DFT results

Q: What does DFT (r2SCAN) give for Sn1 Y1 Zr1 in P4/nmm?
A: The resistivity–mean free path product along the worst axis is 72.4 ×10⁻¹⁶ Ω m² and the spin polarisation of the current is 3 %.

Task: estimate the DFT (r2SCAN) result for Ga1 Mg6 Zn2 in Immm.
Answer: resistivity–mean free path product along the worst axis 15.1 ×10⁻¹⁶ Ω m²